Computed values

Cu native-oxide surrogate, Cu2O(100) with 5.6 bridging OH per square nanometer, trimethylaluminium adsorbed, cell footprint 1.43 nm² | r2SCAN+rVV10 | nearest-neighbor distance from the molecule's Al to surface O: 1.95 Å | net Bader charge on the adsorbed molecule: 0.02 e
amorphous SiO2 with 4.1 OH per nm², isopropoxodimethylaluminium adsorbed on a full inhibitor layer of (dimethylamino)trimethylsilane (bound by SiMe3(NMe2) + H* → SiC3H9* + C2H7N; 2.8 per nm²), less one molecule per cell,, 1.45 nm² cell | r2SCAN+rVV10 (remark: one patch of a glass that a learned potential made; the slab has a lower form) | nearest-neighbor distance from the molecule's Al to surface O: 1.99 Å | Δz of the precursor's Al from the undisturbed layer's top heavy atom, positive above it: -0.2 Å | net Bader charge on the adsorbed molecule: 0.03 e